Compound, Space group, System, Theory, Remark, Result, experiment
rhombohedral Cd₂Zn₅S₆Te, R3m, "neutral Vac_Zn defect (site 2 of 5), cell size N_atoms = 42", HSE06 hybrid DFT, "doubtful: the moment doesn't fit the electron count, so bands are partly filled on this k-mesh", computed largest energy gap near the Fermi level 1.185 eV; computed HOMO-LUMO energy gap ΔEHL 0.000 eV; M_tot per cell 1 μ_B; highest spin moment of any atom 0.388 μ_B, -
hexagonal CsZnAs, P6̄m2, "neutral Vac_Zn defect, cell size N_atoms = 36", GGA-PBEsol, doubtful, computed largest energy gap near the Fermi level 0.364 eV, -
monoclinic ZrGeO₄, C2/c, "Ta_Zr defect, site fraction 1/4", SCAN, -, computed largest energy gap near the Fermi level 3.486 eV; computed HOMO-LUMO energy gap ΔEHL 0.737 eV, -
monoclinic HfZrGe₂O₈, Pm, "neutral Vac_O defect (site 6 of 8), cell size N_atoms = 24", HSE06 hybrid DFT, -, computed largest energy gap near the Fermi level 3.043 eV; computed HOMO-LUMO energy gap ΔEHL 3.043 eV, -
orthorhombic Ga₄As₃Sb, Pmm2, -, HSE06 hybrid DFT, -, computed largest energy gap near the Fermi level 0.841 eV; computed HOMO-LUMO energy gap ΔEHL 0.841 eV, "GaAs0.75Sb0.25 (alloy, F-43m): band gap 1.08 eV (film, 300 K, photoemission)"
monoclinic Ba₂CuSi₂O₇, -, -, optPBE-vdW, -, computed largest energy gap near the Fermi level 2.709 eV; computed HOMO-LUMO energy gap ΔEHL 0.431 eV, -
orthorhombic SrLaAgSe₃, Cmcm, -, r2SCAN0, -, computed largest energy gap near the Fermi level 3.405 eV; computed HOMO-LUMO energy gap ΔEHL 3.405 eV, -
Rb4IrO4, C2/m, "neutral Ir vacancy, 36-atom cell", HSE06 hybrid DFT, doubtful, computed largest energy gap near the Fermi level 0.658 eV, -
triclinic Zr₃Ti₂S₁₀, P1̄, -, HSE06+D3(BJ), -, computed largest energy gap near the Fermi level 1.229 eV; computed HOMO-LUMO energy gap ΔEHL 1.229 eV, -
rhombohedral Ga₂Al₃PAs₄, R3m, "neutral Vac_As defect (site 4 of 4), cell size N_atoms = 70", r2SCAN+D3(BJ)-ATM, -, computed largest energy gap near the Fermi level 0.722 eV; computed HOMO-LUMO energy gap ΔEHL 0.402 eV, -
CsLaTe2, R-3m, -, r2SCAN meta-GGA, -, computed largest energy gap near the Fermi level 1.994 eV; computed HOMO-LUMO energy gap ΔEHL 1.994 eV, -
rhombohedral SrB₂PtO₆, R3̄, "Co_B defect, site fraction 1/8", HSE06 hybrid DFT, doubtful: two programs disagree under PBEsol, computed largest energy gap near the Fermi level 3.009 eV; computed HOMO-LUMO energy gap ΔEHL 3.009 eV; M_tot per cell 4 μ_B; highest spin moment of any atom 2.978 μ_B, -